Computed values

Compound, Symmetry, Case, Theory, Remark, Result
an As vacancy near the interface of HfO2 on In-terminated InAs(001), -, "5.0 Å into the InAs from interface 1, the upper cation-terminated (001) face of InAs against HfO2, at a site bonded to 4 In, Fermi level at the VBM of InAs, against grey As", DFT-r2SCAN, one site in one model; not checked against measurements, "ΔE_f, charge state +3 2.55 eV; ΔE_f, charge state +2 2.68 eV; ΔE_f, charge state +1 2.25 eV; ΔE_f, charge state 0 2.79 eV; ΔE_f, charge state -1 3.07 eV; ΔE_f, charge state -2 3.92 eV"
a shorted capacitor of polar (Pca21) Hf0.5Zr0.5O2 (001) between Ni(001) electrodes, -, "10 cation planes thick, ordered alloy, fcc Ni strained to fit the film, abrupt single-domain model, polarization counted from cubic fluorite", r2SCAN+rVV10, not checked against measurements, normalized out-of-plane polarization P/P_bulk in the middle of the film 106 %
Ga2O3 in the amorphous phase, -, "Ga atom (bonded to 4 O; 3.05 Å from the defect) at an O vacancy holding one H (charge -1; as H on metal; the missing O was bonded to 3 Ga; nearest metals Ga at 1.9 Å, Ga at 2.0 Å, Ga at 2.2 Å, Ga at 3.0 Å and Ga at 3.2 Å)", LAK on r2SCAN geometries, such values missed their lab check; a learned potential made the glass; metals trap two of the electrons, ⁷¹Ga NMR quadrupolar coupling parameter C_Q -19.8 MHz
"HfO2 (polar orthorhombic, No. 29) doped with Al and P on 3.12% and 3.12% of the cation sites respectively", -, "fully relaxed, one Hf30AlPO64 SQS, uniform switching through the tetragonal P4_2/nmc structure", DFT (LDA), not checked against measurements; a more distorted form of the stress-free polar phase is lower; the tetragonal structure is distorted, "switching barrier E_b 48.0 meV per formula unit; energy of the polarization-reversed state with respect to the starting state, for a fixed dopant arrangement -5.5 meV per formula unit; c-axis spontaneous polarization, half the polarization change on switching 49.0 μC cm⁻²"
OH-terminated amorphous InGaZnO4 (6.9 OH nm⁻²), -, "band of the bend of OH bonded to Ga (the lower in wavenumber of 2 such; one mode per cell) at the reacting site before the step O-H* + WF6 → O-WF5* + HF, 1.2 nm² surface cell", r2SCAN+rVV10, "such values missed their lab check in r2SCAN+rVV10; one small patch, and a learned potential made the glass", wave number (harmonic) 826 cm-1
Ni3Si, Pm-3m, "Ca diffusion via vacancies, substituting for Ni, as a complex with a vacant Ni site", PBEsol on r2SCAN geometries, not checked against measurements; the host rearranges differently round the pair and the lone vacancy; in the lowest pair an atom of Si has filled the Ni vacancy and left its own site empty, "E_b(solute–vacancy), with E_b > 0 for attraction 1.35 eV"
"In-Ga-Zn oxide (amorphous, 1:4:1 metal atomic ratio)", -, "Ga atom (bonded to 5 O at 1.87 to 2.03 Å), non-defective cell, melt-quench realization 8", LAK on r2SCAN geometries, such values missed their lab check; a learned potential made the glass, ⁷¹Ga NMR quadrupolar coupling parameter C_Q -13.4 MHz
one molybdenum atom incorporated on the nickel sublattice of NiAl at 1.4 Å below the aluminum-terminated (100) face, -, -, RPBE on rescaled rev-vdW-DF2 geometries, the same calculation in rev-vdW-DF2 missed its lab check on pure metals, "seg. energy (ref. like site at depth 4.3 Å, negative favors this site) -0.73 eV"
NH2-terminated α-cristobalite SiO2(101) (4.9 NH2/nm²), -, "band of the wag of NH2 bonded to Hf and Si (the higher in wavenumber of 2 such; one mode per cell) at the reacting site after the step N-H* + HfCl4 → N-HfCl3* + HCl, 1.6 nm² surface cell", r2SCAN+rVV10, not checked against measurements; one of several forms of this termination; the product may have lower forms, IR intensity per cell with the field normal to the surface 36 km/mol
reaction Ni(CH2CHCH2)(Cp)* → Ni(CH2CHCH)(Cp)* + H* on Ni/Si-terminated NiSi(111) precovered with 2.6 N(CH3)2 per nm², -, supercell area of 1.16 nm², r2SCAN+rVV10//rev-vdW-DF2, "the same calculation in rev-vdW-DF2 missed its lab check on clean surfaces' barriers; the layer rearranges into a higher form than its reference, and a lower one may exist; the barrier may be too low, as DFT didn't follow the whole path; it binds differently on the clean surface", "ΔE_a,app (covered − clean), with gas-phase reference states 0.73 eV"
amorphous In-Ga oxide (In:Ga = 2:1), -, "O atom (neighbours Ga at 1.88 Å (which has 5 O), In at 2.11 Å (6 O), In at 2.11 Å (6 O); 3.14 Å from the defect) at interstitial H (charge -1; as H on metal; nearest metals In at 1.8 Å, Ga at 2.5 Å, Ga at 2.8 Å, Ga at 2.9 Å and Ga at 3.0 Å)", DFT-r2SCAN, such values missed their lab check; a learned potential made the glass; usually not the lowest form at this charge; includes a lasting rearrangement of the glass, ¹⁷O QCC (C_Q) 5.47 MHz; EFG asymmetry parameter η 0.19
gaseous BH3(NCMe), -, name: (acetonitrile)trihydridoboron, binary-encounter-Bethe (BEB) theory on G0W0 levels//ωB97X-D3(BJ), not checked against measurements, 100 eV total electron ionisation (EI) cross-section 9.46 Å²; 200 eV total electron ionisation (EI) cross-section 7.44 Å²; 500 eV total electron ionisation (EI) cross-section 4.34 Å²; 1000 eV total electron ionisation (EI) cross-section 2.62 Å²
monoclinic ZrO2, P21/c, "La on Zr's site next to Nb on Zr's site, charge -1, spin 1/2, about C1 symmetry", PBEsol on HSE06 geometries, -, integrated spin density summed over all La sites 0.00 electrons; integrated spin density summed over all Nb sites 0.63 electrons; integrated spin density summed over all O sites 0.24 electrons; integrated spin density summed over all Zr sites 0.13 electrons
gas-phase oxidative addition Ru(acac)2(CO) + SiH2Cl2 → RuH(SiHCl2)(acac)2(CO), -, acac: acetylacetonate, PBE0-D3(BJ)//ωB97X-D3(BJ), the same calculation in ωB97M-V missed its lab check on transition metals' reaction enthalpies; the bond is only partly broken in the product, enthalpy of reaction at 298 K -88.6 kJ mol⁻¹
baddeleyite-type HfO2, -, "S substituting for O complexed with Si substituting for Hf, charge +1, spin 1/2, on the O site with 4 Hf at a mean 2.20 Å, about C1 symmetry, nucleus: O with 1 Si at 1.76 Å and 2 Hf at 2.12 to 2.19 Å, 2.62 Å from the atom with the most spin", r2SCAN on HSE06 geometries, this charge is never the stable one, electric quadrupole interaction constant eQV_zz/h of O-17 -3.54 MHz; ∫(ρ↑ − ρ↓) dV over the atom's Voronoi cell 0.018 electrons
the product complex of the gas-phase abstraction Ru(CH3)Cp(CO)2 + O → Ru(CH2)Cp(CO)2 + OH, -, triplet, ωB97M-V//ωB97X-D3(BJ), not checked against measurements, enthalpy relative to the separated reactants at 298 K -43.8 kJ mol⁻¹
HF-mediated Si–O bond scission in the SiO2 model cluster Si(OH)F2-OSiH3 in water, -, "without additional explicit water molecules, etchant 1 mol L⁻¹, associative route", PBE0-D3(BJ)/SMD//B3LYP-D4, this method missed its lab check, "G_rel of the reactant complex (RC) at 25 °C, with the infinitely separated reactants set to zero 6.8 kJ mol⁻¹; G_rel of the Si–F bond-forming, H-transfer transition state TS1 (25 °C, zero at separated reactants) 96.0 kJ mol⁻¹; relative Gibbs energy of intermediate 1 (adduct, 25 °C, separated reactants = 0) 6.1 kJ mol⁻¹; ΔG(separated reactants → TS2) at 25 °C (H transfer) 89.9 kJ mol⁻¹; Gibbs free energy of the second intermediate (adduct) relative to the separated reactants at 25 °C 22.7 kJ mol⁻¹; G_rel of the product complex (25 °C, reference: infinitely separated reactants) -0.9 kJ mol⁻¹"
ordered Hf0.5Zr0.5O2, Cmmm, "Cr substituting for Zr, using elemental reference phases for the atomic chemical potentials", DFT-HSE06, a hybrid suits this metal reservoir poorly; not checked against measurements, formation energy with the Fermi level at midgap 4.53 eV; lowest-formation-energy charge state at midgap -1 e; formation energy at the VBM for charge state +2 5.14 eV; formation energy at the VBM for charge state +1 5.30 eV; formation energy at the VBM for charge state 0 5.97 eV; formation energy at the VBM for charge state -1 7.21 eV
amorphous GaZnO_x (Ga/Zn = 1/1), -, "Zn atom (bonded to 4 O; 2.38 Å from the defect) at an O vacancy holding two H (charge +2; as one H on metal and a hydroxyl; the missing O was bonded to 2 Ga and 1 Zn; nearest metals Ga at 1.8 Å, Zn at 2.2 Å, Ga at 2.9 Å, Zn at 3.1 Å and Ga at 3.2 Å)", LAK on r2SCAN geometries, such values missed their lab check; a learned potential made the glass, ⁶⁷Zn quadrupole coupling C_Q (eQV_zz/h) 17.8 MHz
gas-phase reaction SiClF(CH3)2 + HF → SiClF2CH3 + CH4, -, -, PBE0-D3(BJ)//ωB97X-D3(BJ), -, enthalpy of reaction at 298 K -135.2 kJ mol⁻¹
"In-Ga-Zn oxide (amorphous, 1:1:2 metal atomic ratio)", -, "Ga atom (bonded to 4 O; 2.97 Å from the defect) at an O vacancy (charge +2; the missing O was bonded to 2 Ga and 1 Zn; nearest metals Zn at 2.6 Å, Ga at 2.9 Å, Ga at 3.0 Å, Zn at 3.1 Å and Zn at 3.2 Å)", DFT-r2SCAN, "not checked against measurements; a learned potential made the glass; includes a lasting rearrangement of the glass; without the cell's charged background, about 0.2 eV higher per unit of positive charge; with the core hole its sign may differ", initial-state ΔBE(Ga 1s) vs. the Ga mean in the defect-free film 0.63 eV; change in the atom's initial-state Ga 1s binding energy on introducing the defect 0.26 eV
a shorted capacitor of polar (Pca21) Hf0.5Zr0.5O2 (001) between Ti-ended TiN(111) electrodes, -, "8 cation planes thick, ordered alloy, rock-salt TiN strained to fit the film, abrupt single-domain model, polarization counted from cubic fluorite, with La in place of all the outermost cations and 1/2 O removed for each outermost cation at its top interface, polarized toward the top interface, planes counted from the interface that the polarization points away from", r2SCAN+rVV10, not checked against measurements, out-of-plane polar offset Δz(cation–anion) at cation plane 2 0.27 Å; out-of-plane polar offset Δz(cation–anion) at cation plane 3 0.28 Å; out-of-plane polar offset Δz(cation–anion) at cation plane 4 0.29 Å; out-of-plane polar offset Δz(cation–anion) at cation plane 5 0.29 Å; out-of-plane polar offset Δz(cation–anion) at cation plane 6 0.28 Å; out-of-plane polar offset Δz(cation–anion) at cation plane 7 0.27 Å
h-BN, P63/mmc, "B antisite on the N site complexed with O substituting for N, at the measured lattice, charge 0, spin 1/2, about C1 symmetry, nucleus: B with 2 N at 1.45 Å and 1 B at 1.58 Å, 1.58 Å from the atom with the most spin", r2SCAN on HSE06 geometries, in a test radical the isotropic part was over 25% off the all-electron value, isotropic component of the boron-11 hyperfine interaction -15.2 MHz; ¹¹B anisotropic hyperfine constant b (A∥ = a + 2b) 3.91 MHz
"4H-SiC(0001), with one H on each top Si atom", -, "reaction Si-H* + WF6 → Si-WF5* + HF (ligand exchange on a hydrogen-ended surface), cell area 0.98 nm²", HSE06-D3(BJ)//r2SCAN+rVV10, not checked against measurements; on the hexagonally stacked one of this polytype's two terraces, "ΔE_ads of the pre-reaction complex (negative when bound) -0.32 eV; energy of the separated products relative to the separated reactants 1.81 eV; energy of the adsorbed products relative to the separated reactants, prior to desorption 2.14 eV; desorption energy E_des of the gaseous product -0.32 eV"
wurtzite GaN, -, "interstitial Mo diffusion, path: the lowest for long-range travel within one plane, charge +3", DFT-r2SCAN, a change of spin could lower the barrier; not checked against measurements, activation barrier for hopping 1.82 eV; activation volume for migration (positive when the barrier increases with pressure) 3.6 Å3
the reaction N2H4* + Cl* → NH2NH* + HCl* on Mo(321) precovered with 7.2 Cl per nm², -, 1.11 nm² cell, r2SCAN+rVV10//rev-vdW-DF2, "the same calculation in rev-vdW-DF2 missed its lab check on clean surfaces' barriers; the barrier may be too high, as the path starts above the reactants' lowest state; it binds differently on the clean surface; the clean surface's value is doubtful", "ΔE_a,app (covered − clean), with gas-phase reference states 0.52 eV"
β-ZrF4(100), -, "ligand transfer F* + HBr → Br* + HF, which hands Br to a top Zr atom (originally bonded to 6 F), 1.54 nm² cell", RPBE//r2SCAN+rVV10, r2SCAN+rVV10 missed its lab check on barriers; a barrierless path may exist; a more strongly bound state lies off this path, "highest overall barrier between any state and a later state, with the desorption step counted 0.57 eV"
"In-Ga-Zn oxide (amorphous, 3:2:1 metal atomic ratio)", -, "In atom (neighbours O at 2.16, 2.20, 2.23, 2.27 and 2.29 Å; H at 1.84 Å; nearest metal Ga at 3.13 Å; 1.84 Å from the defect) at interstitial H (charge -1; as H on metal; nearest metals In at 1.8 Å, In at 1.9 Å, Ga at 2.9 Å, Ga at 3.0 Å and Ga at 3.1 Å)", r2SCAN ΔSCF, "not checked against measurements; a learned potential made the glass; usually not the lowest form at this charge; includes a lasting rearrangement of the glass; without the cell's charged background, about 0.2 eV higher per unit of positive charge", "In 3d chemical shift in binding energy, referenced to the average of all In sites in the defect-free film 0.25 eV"
SiO2/GaN(1-100), -, O atom (bonded to 2 Si at 1.66 to 1.85 Å and 1 Ga at 1.93 Å; 4.0 Å from the defect's centre; 0.5 Å into the amorphous SiO2 from the interface) at an O vacancy (charge +2; 1.4 Å into the amorphous SiO2 from the interface) in a stack, r2SCAN ΔSCF on HSE06 geometries, atoms' shifts narrowly missed their lab check; one small model of the interface; not converged with the cell's size, XPS binding-energy shift of O 1s from the same atom's defect-free value 2.80 eV
elementary step cyclo[C(CHO)CHCHCHCH]* + O* -> cyclo[C(CO)CHCHCHCH]* + OH* on the Ir(100) surface, -, -, rev-vdW-DF2, not checked against measurements, reaction energy at infinite separation of the adsorbed species -0.21 eV
gas-phase abstraction Ru(C2H5)Cp(CO)2 + Br → Ru(CH3CH)Cp(CO)2 + HBr, -, -, ωB97X-D3(BJ), -, "C–H bond distance (reacting bond, first reactant) 1.10 Å; C–H Mayer bond order in the first reactant (reacting bond) 0.95; net charge on the Ru atom in reactant 1 by Hirshfeld partitioning 0.33 e; Hirshfeld charge of the reaction-site C atom in the first reactant -0.20 e"
the gas-phase ligand exchange Hf(CH3)F3 + Al(CH3)3 → Hf(CH3)2F2 + Al(CH3)2F, -, -, ωB97X-D3(BJ), -, d(Hf–C) of the new bond in the first product 2.21 Å; MBO of the newly formed Hf–C bond in product 1 1.02; Hirshfeld charge of Hf in the first product 0.90 e; Al-F bond length in the second product (bond formed by the reaction) 1.67 Å; second-product Mayer bond order for the newly created Al–F bond 1.06; Hirshfeld partial charge q(Al) in the second product 0.65 e